Calculated properties

CoB [Pnma, #62], +0.8% (001) biaxial strain
functional: MACE-MPA-0 (machine-learned potential)
remark: without LO-TO splitting
highest-frequency Γ mode without LO–TO splitting: 638 cm-1

SrPd2Au4 [I4/mmm, #139]
functional: PET-MAD-S 1.6 (machine-learned potential)
Voigt–Reuss–Hill shear modulus: 26.16 GPa
polycrystalline Young's modulus (Hill): 72.33 GPa
elastic stiffness coefficient c11: 129.0 GPa
elastic stiffness coefficient c12: 99.75 GPa
elastic stiffness coefficient c13: 71.89 GPa
elastic stiffness coefficient c33: 178.5 GPa

MgLaCoAl2 [P4/mmm, #123]
functional: PBEsol+DMFT
max. long-lived d moment (PM state): 0.103 μB
max. instantaneous d moment: 1.266 μB
ratio of the quasiparticle effective mass to the band mass: 1.177

Ba2LaNbO6 [C2/m, #12]
functional: DD-RSH-CAM
theoretical Eg: 5.8 eV

Sr3N2 [C2/m, #12]
functional: PET-MAD-S 1.6 (machine-learned potential)
volume per atom: 21 Å³ per atom

BeZn2CdSe4 [P-42m]
functional: DFT-LDA
remark: doubtful: it includes the strain energy of another functional's geometry
E_mix (ref. BeZn3Se4 and BeCd3Se4, both P-43m): 14.26 meV atom⁻¹

TiGeP2O [Cc, #9]
functional: HSE06 hybrid DFT
remark: without LO-TO splitting
highest-frequency Γ mode without LO–TO splitting: 771 cm-1

Nb2GaC [R3m, #160]
functional: vdW-DF3-opt2
average DOS within approximately ±0.2 eV of the Fermi level: 0.400 states/eV per atom
Fermi velocity averaged over the Fermi surface: 4.680 10⁵ m/s

YOs2Al2B [P4/mmm, #123]
functional: HSE06 hybrid DFT
elastic stiffness coefficient c33: 295.4 GPa
elastic stiffness coefficient c44: 74.84 GPa
isotropic Poisson ratio (VRH): 0.237
polycrystalline P-wave velocity: 5.868 km s⁻¹
isotropic aggregate VS: 3.445 km s⁻¹
ΘD (elastic): 452.8 K

K3TaTe4 [I-43m]
functional: PET-OMat-S (machine-learned potential)
bulk elastic modulus: 11 GPa

PtPdGe4 [P4/mmm, #123]
functional: PET-OMAD-S (machine-learned potential)
Voigt–Reuss–Hill shear modulus: 6.90 GPa
polycrystalline Young's modulus (Hill): 20.30 GPa
elastic stiffness coefficient c11: 124.5 GPa
elastic stiffness coefficient c12: 117.0 GPa
elastic stiffness coefficient c13: 108.3 GPa
elastic stiffness coefficient c33: 130.1 GPa

Ta3TiV2C6 [P4mm, #99]
functional: DFT (PBEsol)
lowest zone-center optical phonon frequency (negative if imaginary): 96.01 cm-1